DFT results

compound & space group & method & result \\
\hline
Co24Pt5 & I-43m & r2SCAN meta-GGA & states at Fermi level with spin-orbit coupling 0.87 per eV per atom; cohesive energy with spin-orbit coupling 4.75 eV/atom \\
ThCuSb & P$\bar{6}$m2 & r2SCAN meta-GGA & states at Fermi level with spin-orbit coupling 0.17 per eV per atom \\
Ca$_{3}$Pt$_{2}$Au & Cmmm & r2SCAN meta-GGA & states at Fermi level with spin-orbit coupling 0.33 per eV per atom \\
Sr2AuTe & Cmcm & r2SCAN+rVV10 & states at Fermi level with spin-orbit coupling 0.51 per eV per atom \\